C<sub>6</sub>H<sub>8</sub>CdN<sub>10</sub>O<sub>4</sub> (C2/c) by r²SCAN+rVV10 → m<sub>dh</sub>* 16 m₀, effective DOS N<sub>v</sub> (T = 300 K) 1.5e+21 per cm³, VB1–VB2 splitting 0.00 eV
In<sub>3</sub>ZrF<sub>7</sub> (P1) by r²SCAN+rVV10 → m<sub>dh</sub>* 1.3 m₀, effective DOS N<sub>v</sub> (T = 300 K) 3.9e+19 per cm³, VB1–VB2 splitting 0.77 eV
NpS<sub>2</sub>Cl<sub>2</sub> (C2/m) by r²SCAN+rVV10 → m<sub>dh</sub>* 7.0 m₀, effective DOS N<sub>v</sub> (T = 300 K) 4.7e+20 per cm³, VB1–VB2 splitting in the spin channel of the VBM 0.01 eV
SmB₇O₁₆H₈ (P1̄) by r²SCAN+rVV10 → m<sub>dh</sub>* 9.3 m₀, effective DOS N<sub>v</sub> (T = 300 K) 7.2e+20 per cm³, VB1–VB2 splitting 0.02 eV
MgCd<sub>2</sub>I<sub>6</sub> (C2/m) by r²SCAN+rVV10 → m<sub>dh</sub>* 3.7 m₀, effective DOS N<sub>v</sub> (T = 300 K) 1.8e+20 per cm³, VB1–VB2 splitting 0.03 eV
PtSnSe<sub>4</sub> (P2/m) by r²SCAN+rVV10 → m<sub>dh</sub>* 0.85 m₀, effective DOS N<sub>v</sub> (T = 300 K) 2e+19 per cm³, VB1–VB2 splitting 0.30 eV
LiCl<sub>3</sub> (P2<sub>1</sub>/m) by r²SCAN+rVV10 → m<sub>dh</sub>* 6.9 m₀, effective DOS N<sub>v</sub> (T = 300 K) 4.5e+20 per cm³, VB1–VB2 splitting 0.13 eV
InSnF<sub>3</sub> (P2<sub>1</sub>/m) by r²SCAN+rVV10 → m<sub>dh</sub>* 2.1 m₀, effective DOS N<sub>v</sub> (T = 300 K) 7.5e+19 per cm³, VB1–VB2 splitting 1.53 eV
Ca<sub>2</sub>MgBr<sub>6</sub> (C2/m) by r²SCAN+rVV10 → m<sub>dh</sub>* 1.8 m₀, effective DOS N<sub>v</sub> (T = 300 K) 6.1e+19 per cm³, VB1–VB2 splitting 0.20 eV
In(O<sub>2</sub>)F<sub>4</sub> (C2/m) by r²SCAN+rVV10 → m<sub>dh</sub>* 5.1 m₀, effective DOS N<sub>v</sub> (T = 300 K) 2.9e+20 per cm³, VB1–VB2 splitting in the spin channel of the VBM 0.05 eV
BePH<sub>3</sub> (C2) by r²SCAN+rVV10 → m<sub>dh</sub>* 2.4 m₀, effective DOS N<sub>v</sub> (T = 300 K) 9.1e+19 per cm³, VB1–VB2 splitting 1.35 eV
PbGe<sub>3</sub>S<sub>4</sub> (Pm) by r²SCAN+rVV10 → m<sub>dh</sub>* 1.3 m₀, effective DOS N<sub>v</sub> (T = 300 K) 3.9e+19 per cm³, VB1–VB2 splitting 0.37 eV
NaCoBr<sub>3</sub> (Ama2) by r²SCAN+U+rVV10 → m<sub>dh</sub>* 6.3 m₀, effective DOS N<sub>v</sub> (T = 300 K) 4e+20 per cm³, VB1–VB2 splitting in the spin channel of the VBM 0.00 eV
CoHPO<sub>3</sub>·H<sub>2</sub>O (Pca2<sub>1</sub>) by r²SCAN+U+rVV10 → m<sub>dh</sub>* 11 m₀, effective DOS N<sub>v</sub> (T = 300 K) 9.2e+20 per cm³, VB1–VB2 splitting in the spin channel of the VBM 0.00 eV
KC<sub>6</sub>HO<sub>4</sub>Cl<sub>2</sub>·2H<sub>2</sub>O (P2<sub>1</sub>/c) by r²SCAN+rVV10 → m<sub>dh</sub>* 8.2 m₀, effective DOS N<sub>v</sub> (T = 300 K) 5.9e+20 per cm³, VB1–VB2 splitting 0.00 eV
Na<sub>2</sub>H<sub>4</sub>TeO<sub>6</sub> (C2/c) by r²SCAN+rVV10 → m<sub>dh</sub>* 26 m₀, effective DOS N<sub>v</sub> (T = 300 K) 3.4e+21 per cm³, VB1–VB2 splitting 0.00 eV